First-principles data

We ran PBEsol on BaInGeH (space group P3m1, #156) and found that its lowest optical phonon frequency at Γ (imaginary shown as negative) is 93.69 cm^-1.
We ran LDA on LiSr2NS (space group P4/mmm) (on the lattice of LiCa2NS) and found that its theoretical band gap E<sub>g</sub> is 0.00 eV.